Simulation summary

- Cu2HgGeS2Se2 (Fmm2): B3PW91 computed bandgap 1.12 eV
- UNi4In (F-43m): DFT (PBEsol) cell volume per atom 13.8 Å³ per atom
- Li2TeI6 (R-3): TASK (remark: doubtful) effective mass of electrons 2.72 m_e
- hexagonal iron monogermanide (P6/mmm), uniaxial ε_[11-20] = +2.4%, ε_⊥ = 0: DFT (PBEsol) magnetic moment 0.65 μ_B/atom [expt.: unstrained FeGe (B20, P213): saturation moment per atom = 0.5 μB (bulk, field-saturated helimagnet)]
- C30H15IN9 (P1), at 2 GPa: rVV10 magnetic moment 0.00 μ_B/atom
- Na2TlPO4 (I-42m): LAK enthalpy of formation -2.22 eV per atom
- CdScRhPt (F-43m): PET-MAD-S 1.6 (machine-learned potential) (remark: without LO-TO splitting) maximum zone-center phonon frequency (no LO-TO splitting) 220 cm⁻¹
- TaTiMoPd (P4mm), using the HfTiMoPd cell parameters: HSE06 hybrid DFT electronic DOS in a window of about ±0.2 eV centered on the Fermi energy 0.529 states/eV per atom, Fermi-surface average of v_F 4.821 10⁵ m/s
- Cu2InAlO4 (P2/m), +1% (100) biaxial strain, out-of-plane dimension fixed: PBEsol+U (remark: doubtful) hole eff. mass (directional harmonic avg.) 1.332 m_e
- LaMnTiPb2 (I-4m2): MS-PBEl (remark: not the ground state; doubtful) electronic DOS in a window of about ±0.2 eV centered on the Fermi energy 0.775 states/eV per atom, spin polarization near the Fermi level -14.19 %, largest single-site spin moment (m_max) 3.710 Bohr magnetons
- Hf3CoNi2Si3 (P3m1): SG4 (remark: doubtful: the average over energy may be far from the value at the Fermi level itself, and can even change the other way) electronic DOS in a window of about ±0.2 eV centered on the Fermi energy 0.596 states/eV per atom
- SiN2 (Pa-3), +1.2% equibiaxial strain in (001): optB86b-vdW (remark: doubtful) hole eff. mass (directional harmonic avg.) 0.737 m_e
- InZnVF6 (P312), ferromagnetic configuration: r2SCAN meta-GGA cell volume per atom 16.0 Å³ per atom
- Ca3Zn2As4 (C2/m): r2SCAN meta-GGA enthalpy of formation -1.00 eV per atom
- NbPt3 (I4/mmm), +2.4% equibiaxial strain in (001): vdW-DF3-opt1 Fermi-surface average of v_F 4.412 10⁵ m/s
- Mg3Ag2P2S (P4/mmm), external pressure of 16 GPa: LAK computed bandgap 0.00 eV